First-principles data

formula, symmetry, system, functional, remark, result
wurtzite BeO doped with 8.33% Zn on the cation sites, -, "stress-free, one quasi-random Be44Zn4O48 cell, uniform polarization reversal through the layered hexagonal structure", r2SCAN+rVV10, -, "spontaneous polarization P_s (half the switched charge along c) 119.6 μC cm⁻²; average anion displacement during polarization switching, measured against the cations 1.082 Å; path-averaged effective charge of an anion -1.98 e"
monoclinic HfO₂, P2₁/c, "Ti_Hf–Zr_Hf pair, charge +1, spin 1/2, about C1 symmetry, nucleus: O with 1 Zr at 2.03 Å and 2 Hf at 2.07 to 2.15 Å, 2.75 Å from the atom with the most spin", DD-PBE0 on HSE06 geometries, -, a_iso(¹⁷O) -5.94 MHz; uniaxial hyperfine constant b of the oxygen-17 nucleus (A∥ = a + 2b) -6.78 MHz; ¹⁷O quadrupole coupling constant 0.88 MHz; Voronoi spin population of the atom 0.038 electrons
amorphous phase of In-Ga-Zn-O with 2:3:1 cation stoichiometry, -, "O atom (bonded to 2 In and 2 Ga at 1.93 to 2.39 Å), defect-free, quenched sample 3", HSE06 on r2SCAN geometries, such values missed their lab check; a learned potential made the glass, C_Q (e²qQ/h) of ¹⁷O 2.25 MHz
bare Ru(0001), -, "band of the antisymmetric deformation of CH3 bonded to N (the lower in wavenumber of 2 such; 2 modes per cell) at the reacting site before the step NMe2* → MeN=CH2* + H* (earlier: NMe2 is adsorbed alone), 1.0 nm² cell", r2SCAN+rVV10, such values missed their lab check in r2SCAN+rVV10, lower end of the band's harmonic frequency range 1357 1/cm; position of the band's highest-lying mode in the harmonic approximation 1378 1/cm